DFT results

Boltzmann equation in r2SCAN+rVV10, with S's mass set to 79 predicts that GeIn2S [I-42d] (temperature: 300, mass of: S, mass: 79.0) has a relative coherence contribution to the lattice thermal conductivity at 300 K (BTE, r2SCAN, one element's mass changed) of 1.95 %, a four-phonon contribution to the total scattering rate of heat-carrying phonons at 300 K with one element's mass modified (BTE, r2SCAN) of 17.5 %, a phonon mean free path at 50% cumulative lattice thermal conductivity at 300 K (BTE, r2SCAN, one element's mass changed) of 99.6 nm, an a-axis lattice thermal conductivity κ_lat at 300 K with mass substitution on one element (r2SCAN, phonon BTE) of 6.80 W/(m K), a κ_l,b (300 K, BTE, r2SCAN, mass substitution on one element) of 6.80 W/(m K) and a lattice thermal conductivity along the c axis at 300 K (BTE, r2SCAN, one element's mass modified) of 6.50 W/(m K).

Meep, on r2SCAN gives In3Sc5 [P63/mcm] a WGP extinction ratio at 365 nm of 17.9 dB and a TM transmittance of the wire-grid polarizer at 365 nm of 64 %.

r²SCAN predicts that ε-Ag3Sn has a room-temperature resistivity of 9.6 μΩ cm. In experiments on it, the resistivity is 12.5 μΩ cm (Cu3Ti type (oP8)).

r2SCAN+rVV10 gives CLaMn [P4/nmm] a current polarization (j_↑ − j_↓)/(j_↑ + j_↓) of -23 %, a √⟨v_F²⟩ of 3.18 10⁵ m/s, a ħω_p (minimum over directions) of 2.42 eV, a ρ × λ of 16.4 10⁻¹⁶ Ω m², a best-axis ρλ product of 13.8 10⁻¹⁶ Ω m² and a resistivity times electron mean free path along the axis where the product is largest of 26.7 10⁻¹⁶ Ω m².